DFT results

PBEsol predicts that Cl2HgPb2S2 [#12] (+2% biaxial strain in the (001) plane) (remark: doubtful: it relaxed to a cell whose proportions differ from the given one's by over 8%) has a calculated band gap of 1.89 eV. AM05 predicts that beta-MoB [Cmcm] (-0.8% uniaxial strain along [010]) has a calculated band gap of 0.00 eV. In the lab, unstrained MoB (β, Cmcm) shows a band gap of 0 eV (metallic, no gap). PBE0+SOC predicts that Li2SiTeO6 [R3] has a calculated band gap of 6.49 eV. HSE06 predicts that Na4O5U [#87] has a calculated band gap of 4.20 eV.